Computed values

At the DFT-HSE06 level, a neutral Zr vacancy (site 2 of 3) in Zr6CrN7 (R-3m) (42-atom cell, from the pure elements) (remark: doubtful: it includes the strain energy of another functional's geometry) shows a defect formation enthalpy ΔHf of 3.07 eV.
At the DFT-r2SCAN level, a neutral V vacancy (site 2 of 7) in V13Pd3 (Amm2) (32-atom cell, V-rich) shows a defect formation enthalpy ΔHf of 2.25 eV.
According to AM05, a neutral iodine vacancy (V_I) (6-fold site) in AuCuCs2I6 (I4/mmm) (30-atom host supercell, chemical potentials taken from the elemental phases) (remark: doubtful: it includes the strain energy of another functional's geometry) has a defect formation enthalpy ΔHf of 0.81 eV.
According to SevenNet-0+D3(BJ) (machine-learned potential), a neutral Sb-on-Te antisite in Ba4SbTe2Br (I4/mmm) (40-atom cell, from the pure elements) has a defect formation enthalpy ΔHf of 1.76 eV.
According to DFT-HSE06, a neutral bismuth vacancy (V_Bi) (next to 4 Bi, 4 Ca and 4 Sn) in Bi2Sn2Ca (Cmcm) (30-atom host supercell, chemical potentials taken from the elemental phases) (remark: doubtful: it includes the strain energy of another functional's geometry) has a defect formation enthalpy ΔHf of 0.91 eV.
At the TM level, a neutral scandium antisite on the aluminum site (Sc_Al) in Al2RuSc3 (P4/mmm) (24-atom host supercell, chemical potentials taken from the elemental phases) (remark: doubtful: it includes the strain energy of another functional's geometry) shows a defect formation enthalpy ΔHf of 1.56 eV.
At the DFT-r2SCAN level, a neutral manganese antisite on the zirconium site (Mn_Zr) (13-fold site) in AuMn2Zr3 (P4/mmm) (24-atom host supercell, chemical potentials taken from the elemental phases) (remark: doubtful: the cells may be in different spin or electronic states, so their differences needn't come from the stated change) shows a defect formation enthalpy ΔHf of -0.88 eV.
At the DFT-PBEsol level, a neutral In-on-Co antisite in Sc3CoIn2 (P4/mmm) (24-atom cell, from the pure elements) (remark: doubtful) shows a defect formation enthalpy ΔHf of 0.68 eV.
According to DFT (LDA), a neutral oxygen vacancy (V_O) (3-fold site) in Fe3Sr2O3S2 (Pbam) (40-atom host supercell, chemical potentials taken from the elemental phases) (remark: doubtful: it includes the strain energy of another functional's geometry) has a defect formation enthalpy ΔHf of 4.29 eV.
According to PET-MAD-S 1.6 (machine-learned potential), a neutral carbon vacancy (V_C) (site 2 of 3) in Si5C3 (P3m1) (silicon-rich, 32 atoms/cell) has a defect formation enthalpy ΔHf of 0.41 eV.
At the DFT-PBEsol level, a neutral hafnium vacancy (V_Hf) (site 2 of 2) in ZrHf2N2 (R3m) (35-atom host supercell, chemical potentials taken from the elemental phases) shows a defect formation enthalpy ΔHf of 3.42 eV.
According to DFT-PBEsol, a neutral N interstitial in Ti3Si2 (P4/mbm) (30-atom cell, Ti-rich) has a defect formation enthalpy ΔHf of -2.58 eV.
At the MS-PBEl level, a neutral niobium antisite on the titanium site (Nb_Ti) in Ti2NbBa3O9 (P-3m1) (30-atom host supercell, chemical potentials taken from the elemental phases) (remark: doubtful: it includes the strain energy of another functional's geometry) shows a defect formation enthalpy ΔHf of 1.61 eV.
According to DFT-HSE06, the neutral aluminum self-interstitial (Al_i) in Al2GaAu3 (P21/m) (24-atom host supercell, chemical potentials taken from the elemental phases) (remark: doubtful: it includes the strain energy of another functional's geometry) has a defect formation enthalpy ΔHf of 1.37 eV.
At the DFT-PBEsol level, a neutral titanium vacancy (V_Ti) in Zn6TaTi2 (P6/mmm) (27-atom host supercell, chemical potentials taken from the elemental phases) shows a defect formation enthalpy ΔHf of 2.14 eV.
At the DFT-r2SCAN level, a neutral As vacancy (site 2 of 4) in In5Ga2As7 (I-4m2) (28-atom cell, from the pure elements) shows a defect formation enthalpy ΔHf of 2.82 eV.
According to DFT-r2SCAN, neutral interstitial oxygen (O_i) in VMnInF6 (P312) (27-atom host supercell, chemical potentials taken from the elemental phases) (remark: doubtful: the reference from which the result counts may be unsound) has a defect formation enthalpy ΔHf of -2.11 eV.
At the WC level, a neutral As-on-Al antisite (next to 4 As) in InAlPAs (Pmm2) (32-atom cell, from the pure elements) (remark: doubtful: it includes the strain energy of another functional's geometry) shows a defect formation enthalpy ΔHf of 2.26 eV.
At the DFT-PBEsol level, a neutral silicon antisite on the boron site (Si_B) (9-fold site) in Fe6B2Si (Immm) (36-atom host supercell, chemical potentials taken from the elemental phases) shows a defect formation enthalpy ΔHf of 1.44 eV.
According to DFT-PBEsol, a neutral As-on-Bi antisite in Rh2AsBi (P21/c) (32-atom cell, from the pure elements) has a defect formation enthalpy ΔHf of -0.05 eV.
At the TM level, a neutral nickel vacancy (V_Ni) in NiRhLa2B2N2 (P-4m2) (32-atom host supercell, chemical potentials taken from the elemental phases) (remark: doubtful: it includes the strain energy of another functional's geometry) shows a defect formation enthalpy ΔHf of 2.37 eV.
According to SevenNet-0 (machine-learned potential), a neutral palladium vacancy (Vac_Pd) (site 2 of 5) in Ag3Pd12V (P4/mmm) (32-atom host supercell, chemical potentials taken from the elemental phases) has a defect formation enthalpy ΔHf of 0.95 eV.
According to PET-OMAD-S (machine-learned potential), a neutral calcium antisite on the palladium site (Ca_Pd) (4-fold site) in Pd3PtCa2Si4 (P-4m2) (40-atom host supercell, chemical potentials taken from the elemental phases) has a defect formation enthalpy ΔHf of 1.75 eV.
According to DFT-r2SCAN, neutral interstitial hydrogen (H_i) in InPtF6 (P-1) (32-atom host supercell, chemical potentials taken from the elemental phases) (remark: doubtful: it includes the strain energy of another functional's geometry) has a defect formation enthalpy ΔHf of -1.14 eV.
According to MACE-MPA-0 (machine-learned potential), a neutral P-on-Ti antisite in Ti4P3 (I-43d) (28-atom cell, P-rich) has a defect formation enthalpy ΔHf of 0.53 eV.
According to MACE-MPA-0 (machine-learned potential), a neutral iridium vacancy (Vac_Ir) in CoIr2V (P4/mmm) (32-atom host supercell, chemical potentials taken from the elemental phases) has a defect formation enthalpy ΔHf of 2.67 eV.
At the r2SCAN+rVV10 level, a neutral S interstitial in CaCu3S3 (R-3) (28-atom cell, from the pure elements) (remark: doubtful: it includes the strain energy of another functional's geometry) shows a defect formation enthalpy ΔHf of 1.08 eV.
According to AM05, a neutral sulfur vacancy (V_S) in Hg6S2Se3Te (P-4m2) (24-atom host supercell, chemical potentials taken from the elemental phases) (remark: doubtful: it includes the strain energy of another functional's geometry) has a defect formation enthalpy ΔHf of 1.04 eV.
According to DFT-r2SCAN, a neutral zirconium vacancy (V_Zr) in ZrHfAsP (R3m) (28-atom host supercell, chemical potentials taken from the elemental phases) has a defect formation enthalpy ΔHf of 3.94 eV.
According to DFT-HSE06, a neutral aluminum antisite on the iron site (Al_Fe) in AlFeBi2O6 (R-3) (40-atom host supercell, chemical potentials taken from the elemental phases) (remark: not the ground state; doubtful: it includes the strain energy of another functional's geometry) has a defect formation enthalpy ΔHf of -3.52 eV.
At the DFT-PBEsol level, a neutral arsenic antisite on the phosphorus site (As_P) (site 3 of 4) in Ga5InP4As2 (Cm) (36-atom host supercell, chemical potentials taken from the elemental phases) shows a defect formation enthalpy ΔHf of 0.17 eV.
At the DFT-r2SCAN level, a neutral niobium antisite on the scandium site (Nb_Sc) in NbSc2Ba3O9 (P-3m1) (30-atom host supercell, chemical potentials taken from the elemental phases) shows a defect formation enthalpy ΔHf of -3.28 eV.